DFT results

crystal, space group, case, method, remark, result, observed
Mo2SeTe3, -, "atomically thin sheet, uniaxially strained by +1% along a shortest lattice vector", GGA-PBEsol, -, calculated smallest direct gap 1.121 eV, -
AlCu, #59, +3.6% (010) biaxial strain, GGA-PBE, doubtful, energy relative to the unstrained cell 13.54 meV/atom, -
TaNbCN, #123, +4.5% strain applied along the [001] axis, SCAN, -, volume 11 Å³ per atom, -
Tl2GeCl3I3, #160, +3% biaxial (0001) strain at constant perpendicular cell length, rev-vdW-DF2, -, mean distance to the nearest neighbour 2.738 Å; shortest distance from Ge to its first shell of neighbours 2.336 Å; longest distance from Ge to its first shell of neighbours 2.336 Å, -
CrTeO6, Pmn21, -, rev-vdW-DF2, -, formation energy -1.1 eV per atom, -
CsCl-type FeCo, -, -, GGA-PBEsol, -, density of states within about 0.2 eV of the Fermi level 0.751 states/eV per atom; mean Fermi velocity 3.419 10⁵ m/s; spin polarisation near the Fermi level -62.21 %; largest spin moment on one atom 2.754 μB, ordered moment 2.9 μB (for Fe)
SnCdZnO3, #44, -, MACE-MPA-0 (machine-learned potential), without LO-TO splitting, highest zone-center phonon frequency 409 cm⁻¹, -
KNaCr2F8, #71, -, GGA-PBEsol, -, volume 14 Å³ per atom, -
Hf3GeSi2N8, #6, -, GGA-PBEsol, -, density 6.725 g/cm³; mean distance to the nearest neighbour 1.848 Å; lattice constant a 8.254 Å; lattice constant b 3.174 Å; lattice constant c 8.350 Å; β of the conventional cell 118.8 °, -
SnSi4Ge5, #119, "+1% [110] uniaxial strain, lateral dimensions fixed", DFT-LDA, -, "energy relative to the unstrained cell 0.913 meV/atom; uniaxial stress, positive in tension 1.338 GPa", -
Ti3GeO8, #8, +3% biaxial (100) strain at constant perpendicular cell length, revPBE, -, mean electron effective mass 0.91 electron masses, -
Zn2InAlO5, #194, -1% (0001) biaxial strain, r²SCAN, without LO-TO splitting, highest zone-center phonon frequency 736 cm⁻¹, -